DFT results

[r²SCAN+rVV10] K3Se5 (P1, no. 1): density = 3.36 g/cm³, energy above competing phases = 61 meV/atom, cohesive energy = 2.87 eV/atom
[r²SCAN] Zr4CoAg (P4/mcc): net magnetic moment = 0.00 μB per atom
[r²SCAN] ZrNbP (Pnma): formation energy = -1.20 eV per atom
[HSEsol] Ag8Hg3MnGe4O16 (Imm2, no. 44): density = 7.37 g/cm³, energy above competing phases = 91 meV/atom
[HSE] Sr3WO6 (tristrontium tungstate) (R-3, no. 148): theoretical least direct gap = 4.75 eV, theoretical band gap with spin-orbit coupling = 4.70 eV
[r²SCAN+rVV10] Bi3Te2S (P-3m1): formation energy = -0.23 eV per atom
[r²SCAN] Zr6O (R-3, no. 148), NSP calculation: formation energy = -0.88 eV per atom
[r²SCAN+rVV10, without spin-orbit coupling, over all directions] Tl2TeS4 (P21/c, no. 14): mean electron effective mass = 1.00 electron masses
[the study of a defect (r²SCAN, against HSE06's band edges)] beta-tantalum oxide nitride, Cu_i center: defect's formation energy in mid-gap, under the growth that favours it = 2.33 eV, interstitial's formation energy in mid-gap, from its element = 2.33 eV
[r²SCAN] α-zirconium monosilicide, (211) surface plane: work function = 3.70 eV
[r²SCAN] CsTeSe3 (P21/c, no. 14): shear modulus = 8 GPa, Young's modulus = 19 GPa
[r²SCAN+rVV10] ordered In1.5Al0.5O3 (R-3, no. 148), (21-34) surface plane: semilocal electron affinity = 4.04 eV, semilocal ionisation energy = 6.41 eV